## Ba2TlNbO6 [C2/m]
DFT (PBEsol) results
total-energy difference E − E_I4/m: 0.070 meV per atom